Simulation summary

Zr at the Σ5 (210)[001] symmetric tilt grain boundary in fcc Rh, one solute atom per 0.81 nm² | r²SCAN (remark: not checked against measurements; the host has moments that may be an artifact) | free-surface segregation energy from a substitutional site in bulk Rh (negative if bound) (solute at its most stable site on either fracture surface): -0.48 eV
Rh(111)/Si-terminated 3C-SiC(111) coincidence interface containing Zn, one solute atom per 0.75 nm², matched at 4:3 surface cells, rotated by 30°, SiC strained by 0.7% and 0.7% | r²SCAN (remark: not checked against measurements; an idealized interface, with no sites tried inside the SiC; the conductor would break within itself first) | free-surface segregation energy from a substitutional site in bulk Rh (negative if bound) (solute on the Rh fracture surface): -0.57 eV